Calculated properties

Q: What does PBEsol give for the (110) Mn1 Mo1 Sc2 surface [P4mm] (slab thickness = 6.4 Å)?
A: The density of states within about 0.2 eV of the Fermi energy is 1.008 states/eV per atom.

Q: What does HSE06 give for Sc4CoPd2Zn [R-3m]?
A: The density of states within about 0.4 eV of the Fermi energy is 0.456 states/eV per atom.

Q: What does HSE06 give for As_{P} in Eu1 Li1 P1 Se4 [Ama2] (16.7% As-doped)?
A: The density of states within about 0.4 eV of the Fermi energy is 0.003 states/eV per atom, the net spin magnetic moment per cell is 42 μB and the largest on-site spin moment is 6.962 μB.

Task: estimate the PBEsol result for the (100) Ge1 In4 S3 surface [Pmmn] (slab thickness = 5.5 Å).
Answer: conduction band minimum below the vacuum level 4.1 eV

Q: What does PBEsol give for Pd2 Sc1 Zn3 [P6/mmm]?
A: The formation energy per atom is -0.6 eV per atom.

Task: estimate the PBEsol result for the (11-20) Ni2 Pt7 surface [P-31m] (slab thickness = 7.1 Å).
Answer: net spin moment 0.3 μB/atom

Task: estimate the r²SCAN result for the (100) Ru2 Sn1 U2 surface [P4/mbm] (slab thickness = 3.7 Å).
Answer: vacuum work function 3.1 eV

Q: What does WC give for Ag6 As1 O6 P1 [R3]?
A: The volume per atom is 14 Å³ per atom.

Task: estimate the r²SCAN result for ordered Hf0.25Zr0.5Ti0.25N [P-6m2].
Answer: density of states within about 0.4 eV of the Fermi energy 0.286 states/eV per atom

Q: What does r2SCAN+SOC give for the (100) surface of Pd7CuP2 [I4/mmm] (5.8 Å film)?
A: The vacuum work function is 4.7 eV.

Task: estimate the PBEsol result for vanadium substituting for titanium in Al5 Cu1 Ti1 [R3m] (substituted fraction x = 1/4).
Answer: cell parameter a 2.798 Å, lattice constant c 47.38 Å, mean distance between the dopant and its 12 nearest neighbours 2.749 Å and relative change in mean atomic volume -0.991 %

Task: estimate the HSE06 result for Rh_{Sn} in 4H-stannic sulfide (substituted fraction x = 1/8) (remark: doubtful: it includes the strain energy of another functional's geometry).
Answer: energy of substitution 0.5 eV

Q: What does HSE06 give for a neutral Ga vacancy in ZrPtGa [P63/mmc] (36-atom cell, from the pure elements) (remark: doubtful: it includes the strain energy of another functional's geometry)?
A: The defect formation energy is 2.7 eV.

Q: What does PBEsol give for Sb substituting for Ti in Ba2ZrTiO6 [Fm-3m] (1 in 4)?
A: The calculated HOMO-LUMO gap is 0.000 eV.

Q: What does r²SCAN give for Bi_{Te} in ordered CdSe0.5Te0.5 [I-42d] (substituted fraction x = 1/8) (remark: doubtful)?
A: The net spin magnetic moment per cell is 0.332 μB and the largest on-site spin moment is 0.103 μB.

Q: What does mBEEF give for La3 O6 Zn1 [Cmc21]?
A: The density of states within about 0.4 eV of the Fermi energy is 0.914 states/eV per atom.